[PBEsol+DMFT] MnCuGa, (11-20) film, about 8 Å thick, with Ag for the outermost Cu: largest local d moment surviving at long times in the paramagnet = 3.369 μ_B, largest instantaneous d-shell magnetic moment = 3.544 μ_B
[PBEsol+DMFT] Mn3Ir3Co3Pb2Si (space group Imm2): largest local d moment surviving at long times in the paramagnet = 3.658 μ_B, largest instantaneous d-shell magnetic moment = 3.793 μ_B
[PBEsol+DMFT] Fe2PtNi (space group I4/mmm): largest local d moment surviving at long times in the paramagnet = 2.462 μ_B, largest instantaneous d-shell magnetic moment = 2.732 μ_B
[PBEsol+DMFT] VWSn (space group I4/mmm): largest local d moment surviving at long times in the paramagnet = 0.373 μ_B, largest instantaneous d-shell magnetic moment = 1.883 μ_B, quasiparticle mass enhancement = 1.277
[PBEsol+DMFT] HfNb2Sn (space group P21/m): largest local d moment surviving at long times in the paramagnet = 0.121 μ_B, largest instantaneous d-shell magnetic moment = 1.740 μ_B, quasiparticle mass enhancement = 1.084
[PBEsol+DMFT] CoPt2Cu, film, in (110) orientation,, thickness t ≈ 8 Å: largest local d moment surviving at long times in the paramagnet = 1.792 μ_B, largest instantaneous d-shell magnetic moment = 1.970 μ_B
[PBEsol+DMFT] RuInO4 (space group P2/c), (001)-oriented surface, 7.8-Å-thick slab (remark: not the ground state): largest local d moment surviving at long times in the paramagnet = 2.360 μ_B, largest instantaneous d-shell magnetic moment = 2.675 μ_B
[PBEsol+DMFT] Rb2CaNiF6 (space group Fm-3m): largest local d moment surviving at long times in the paramagnet = 1.933 μ_B, largest instantaneous d-shell magnetic moment = 1.950 μ_B
[PBEsol+DMFT] Na2H4NiSe2O10 (space group P-1): largest local d moment surviving at long times in the paramagnet = 1.880 μ_B, largest instantaneous d-shell magnetic moment = 1.912 μ_B
[PBEsol+DMFT] Na2CoF2Cl2 (space group C2/m): largest local d moment surviving at long times in the paramagnet = 2.897 μ_B, largest instantaneous d-shell magnetic moment = 2.916 μ_B
[PBEsol+DMFT] VMnFeCo (space group F-43m), neutral Fe vacancy (Vac_Fe), periodic cell with 32 atoms: largest local d moment surviving at long times in the paramagnet = 2.067 μ_B, largest instantaneous d-shell magnetic moment = 2.763 μ_B
[PBEsol+DMFT] fct CoPt: largest local d moment surviving at long times in the paramagnet = 1.413 μ_B, largest instantaneous d-shell magnetic moment = 1.850 μ_B
[PBEsol+DMFT] Co4NiCu (space group R3): largest local d moment surviving at long times in the paramagnet = 1.034 μ_B, largest instantaneous d-shell magnetic moment = 1.666 μ_B
[PBEsol+DMFT] Cu3P2O8 (space group R3) (remark: not the ground state): largest local d moment surviving at long times in the paramagnet = 0.904 μ_B, largest instantaneous d-shell magnetic moment = 0.957 μ_B
[PBEsol+DMFT] TiFePt14 (space group P4/mmm), neutral Pt vacancy (V_Pt) (site 4 of 5), periodic cell with 32 atoms (remark: doubtful: differences from other cells or methods may come from unequal k-meshes, smearings or other settings): largest local d moment surviving at long times in the paramagnet = 2.853 μ_B, largest instantaneous d-shell magnetic moment = 2.999 μ_B
[PBEsol+DMFT] Y6MnAs2 (space group P31m), Zn substituting for As, 1 in 6: largest local d moment surviving at long times in the paramagnet = 0.938 μ_B, largest instantaneous d-shell magnetic moment = 2.418 μ_B
[PBEsol+DMFT] ordered Ta0.5Nb0.5W2 (space group P-3m1): largest local d moment surviving at long times in the paramagnet = 0.057 μ_B, largest instantaneous d-shell magnetic moment = 1.700 μ_B, quasiparticle mass enhancement = 1.015
[PBEsol+DMFT] NaRhSe2 (space group R-3m): largest local d moment surviving at long times in the paramagnet = 0.036 μ_B, largest instantaneous d-shell magnetic moment = 1.164 μ_B
[PBEsol+DMFT] RbCrSe2 (space group P-3m1), (11-20)-oriented surface, 5.7-Å-thick slab: largest local d moment surviving at long times in the paramagnet = 3.340 μ_B, largest instantaneous d-shell magnetic moment = 3.567 μ_B
[PBEsol+DMFT] ZrPd2In (space group P4/mmm): largest local d moment surviving at long times in the paramagnet = 0.027 μ_B, largest instantaneous d-shell magnetic moment = 0.768 μ_B, quasiparticle mass enhancement = 1.012
[PBEsol+DMFT] CoPt5 (space group Amm2): largest local d moment surviving at long times in the paramagnet = 1.860 μ_B, largest instantaneous d-shell magnetic moment = 2.013 μ_B
[PBEsol+DMFT] TaMn4Al3 (space group P4/mmm): largest local d moment surviving at long times in the paramagnet = 2.757 μ_B, largest instantaneous d-shell magnetic moment = 3.087 μ_B
[PBEsol+DMFT] naquite (iron monosilicide), W-on-Fe substitution (W_Fe), substitution level 1/16: largest local d moment surviving at long times in the paramagnet = 0.404 μ_B, largest instantaneous d-shell magnetic moment = 1.646 μ_B
[PBEsol+DMFT] Cr2MoVN4 (space group P-6m2): largest local d moment surviving at long times in the paramagnet = 0.627 μ_B, largest instantaneous d-shell magnetic moment = 1.983 μ_B
[PBEsol+DMFT] FeZn2 (space group Cmcm), (001) surface, 8.4 Å film: largest local d moment surviving at long times in the paramagnet = 2.296 μ_B, largest instantaneous d-shell magnetic moment = 2.571 μ_B
[PBEsol+DMFT] AlB2-type molybdenum diboride: largest local d moment surviving at long times in the paramagnet = 0.143 μ_B, largest instantaneous d-shell magnetic moment = 1.750 μ_B
[PBEsol+DMFT] IrRh2Co3Ni2 (space group C2/m): largest local d moment surviving at long times in the paramagnet = 1.001 μ_B, largest instantaneous d-shell magnetic moment = 1.707 μ_B, quasiparticle mass enhancement = 2.162
[PBEsol+DMFT] rhombohedral double perovskite Ba2BiTaO6, Cr-on-Bi substitution (Cr_Bi), substitution level 1/4: largest local d moment surviving at long times in the paramagnet = 2.984 μ_B, largest instantaneous d-shell magnetic moment = 3.109 μ_B
[PBEsol+DMFT] Ti3GaO (space group Cmcm), (110) surface, 8.9 Å film: largest local d moment surviving at long times in the paramagnet = 0.435 μ_B, largest instantaneous d-shell magnetic moment = 1.661 μ_B, quasiparticle mass enhancement = 1.310
[PBEsol+DMFT] WMoS2Te2 (space group P2/m), nanosheet, 2 monolayers: largest local d moment surviving at long times in the paramagnet = 0.075 μ_B, largest instantaneous d-shell magnetic moment = 1.751 μ_B
[PBEsol+DMFT] FeVO4 (space group I-4m2): largest local d moment surviving at long times in the paramagnet = 4.554 μ_B, largest instantaneous d-shell magnetic moment = 4.598 μ_B
[PBEsol+DMFT] Cr5Te6Se2 (space group C2/m), Mn-on-Cr substitution (Mn_Cr) (next to 1 Cr, 1 Se and 5 Te), substitution level 1/10: largest local d moment surviving at long times in the paramagnet = 3.439 μ_B, largest instantaneous d-shell magnetic moment = 3.656 μ_B